DFT results

compound; symmetry; system; theory; remark; result; experiment
HgPbZn8Se6Te4; C2; -; r2SCANh; -; computed band gap 1.26 eV; -
AlNdSi2; P-3m1, No. 164; -; PBEsol; -; "density 4.728 g/cm³; mean distance to the nearest neighbour 2.577 Å; lattice constant a 4.093 Å; lattice constant c 11.01 Å; mean distance from the Nd site to its 12 nearest neighbours 3.175 Å"; -
Bi2O6Sr; P-31m, No. 162; at 2.5 GPa; r2SCAN; -; electron effective mass 0.40 m_e; -
CaCoF5; C2/m, No. 12; -2% equibiaxial strain in (001); MACE-MPA-0 (machine-learned potential); -; volume 15.1 Å³/atom; -
ordered Hf0.5Zr0.5Se5; Amm2, No. 38; -3.6% equibiaxial strain in (001); r2SCAN+D3(BJ); -; "lattice constant a 11.89 Å; lattice constant b 3.560 Å; lattice constant c 13.92 Å; density 5.970 g/cm³; mean distance to the nearest neighbour 2.528 Å; shortest distance from Hf to its first shell of neighbours 2.687 Å"; -
MoReSe6Ta; Cm, No. 8; sheared by +2.25% between the [001] and [010] axes; vdW-DF-C09; -; computed band gap 0.51 eV; -
In5AlP4Sb2; Cm; -1% uniaxial strain along [010]; r2SCAN; -; "lattice constant a 22.27 Å; lattice constant b 4.242 Å; lattice constant c 7.429 Å; density 4.851 g/cm³; mean distance to the nearest neighbour 2.543 Å; shortest distance from Sb to its first shell of neighbours 2.632 Å"; -
CdMn2Ti; P4/mmm, No. 123; -; WC; doubtful; formation energy 0.14 eV/atom; -
C4H12AuN2O6; C2/c, No. 15; -; rVV10; -; density of states within about 0.4 eV of the Fermi level 0.111 states/eV per atom; -
Hf3SSe2Te3; P3m1, No. 156; -1.6% equibiaxial strain in (0001); rev-vdW-DF2; -; "density of states within about 0.2 eV of the Fermi level 0.259 states/eV per atom; energy relative to the unstrained cell 5.405 meV/atom; mean in-plane stress, positive in tension -2.037 GPa"; -
selenium monosulfide; C2, No. 5; -; LDA; doubtful; electron effective mass 0.55 m_e; -
cadmium telluride; R3m, No. 160; -; HSE06; -; bulk modulus 39 GPa; CdTe (zincblende, F-43m): bulk modulus 42 GPa
Cu2HgPbSeTe3; Cm; -; r2SCAN; -; formation energy -0.18 eV/atom; -
CKN5O2; Cc, No. 9; -; PBEsol; -; volume 14.0 Å³/atom; -
C6H8F4Hg2N2; P-1; -; PET-MAD-S 1.6+D3(BJ) (machine-learned potential); -; volume 9.9 Å³/atom; -
ordered InP0.5As0.5; Pm, No. 6; +0.8% equibiaxial strain in (001); LDA; -; computed band gap 0.00 eV; -
V6AlSn; Pm-3; -; HSE06; -; formation energy -0.17 eV/atom; -
LaFeCN; P4/nmm; -; BLYP; doubtful: it includes the strain energy of another functional's geometry; formation energy -0.60 eV/atom; -
C26H26Br2N2Se3; P-1, No. 2; -; rVV10; -; volume 10.8 Å³/atom; -
Ga2HgMnSr; P4/mmm, No. 123; -; rSCAN; -; magnetic moment 0.30 μB/atom; -
CaK2Se4Zr; P2/m, No. 10; -; HSEsol; -; computed band gap 1.52 eV; -
AgLuMo2O8; P-3m1, No. 164; at 5 GPa; HSE06; doubtful; electron effective mass 1.93 m_e; -
CoCu8; I4/mmm, No. 139; -; SevenNet-0 (machine-learned potential); -; lowest optical phonon at the zone centre (negative if imaginary) 123.5 cm⁻¹; -
BaPb3Rh; I4mm, No. 107; -; HSE06; -; formation energy -0.50 eV/atom; -
ordered PbCd0.5Zn0.5Se2; Pm, No. 6; at 1 GPa; BLYP; -; computed smallest direct gap 1.751 eV; -
CaNa3Se4Y; P-43m, No. 215; -; PBEsol; -; "hole mass (harmonic mean over directions) 1.136 m_e; shear modulus (Hill average) 9.34 GPa; Young's modulus (Hill average) 25.77 GPa; elastic constant C11 48.78 GPa; elastic constant C12 29.27 GPa"; -
Rb4ZrTiP4; I222; -; PET-OMat-S (machine-learned potential); -; formation energy -0.67 eV/atom; -
Y3Cu2In3; P-62m; -; HSE06; -; density of states within about 0.2 eV of the Fermi level 0.481 states/eV per atom; -
In2Al2NAs3; Pmm2; +2% uniaxial strain along [001]; r2SCAN; -; "density of states within about 0.2 eV of the Fermi level 0.022 states/eV per atom; energy relative to the unstrained cell 1.607 meV/atom; uniaxial stress, positive in tension 1.284 GPa"; -
Al2La3O9Ti; P-3m1, No. 164; -; PBEsol; -; magnetic moment 0.06 μB/atom; -
CS14; R-3m, No. 166; at 1.5 GPa; TASK; doubtful; electron effective mass 1.71 m_e; -
Cr5W2; I4/mmm; -; PBEsol; -; density of states within about 0.2 eV of the Fermi level 0.703 states/eV per atom; -